RPBE predicts that a 4-atom Pd cluster on Mo(110) (unreacted with the surface) (remark: the same calculation in r2SCAN+rVV10 missed its lab check) has an energy of the heaped or upright form less the flat-lying form of 1.81 eV.

ωB97M-V/SMD//B3LYP-D4 predicts that the second transition state in the aqueous cleavage of the Si-O bond of Si(OSiH3)(OH)2-OSiH3 (a cluster model of SiO2) by NH3 (3 further explicit waters, etchant at 1 mol/L, associative path; at this point: Si-O forms) has a Si–O(leaving group) Wiberg bond index of 0.60, a central Si atomic charge (IAO) of 1.82 e, a partial charge on the leaving oxygen from intrinsic atomic orbital analysis of -1.03 e and a Wiberg bond order of the Si–O bond being formed of 0.16.